Simulation summary

With one-shot HSE06 on r²SCAN+rVV10 orbitals and geometries, we obtain for an unsupported (110) slab of rutile SnO$_{2}$ (space group P42/mnm) containing 6 cation layers (p(2×1), clean surfaces, 1 Zn on Sn sites plus 1 O vacancy per 43 Å², dopants one cation layer below the surface) (remark: not checked against measurements) a solution energy (taking up wurtzite ZnO and giving off rutile SnO2) of 2.145 eV per Zn.

With PBEsol on r²SCAN+rVV10 geometries, we obtain for an isolated slab with 6 metal-atom layers built from bulk P21/c ZrO$_{2}$ in the ($\bar{1}$11) orientation (bare, defects per 44 Å²: 1 Zn on Zr and 1 V_O, dopant position: middle layers) (remark: not checked against measurements) a Zn solution energy with wurtzite ZnO as source and monoclinic ZrO$_{2}$ as sink of 2.096 eV per Zn and an absolute change on doping in the vacuum-level difference between the two faces of 0.36 eV.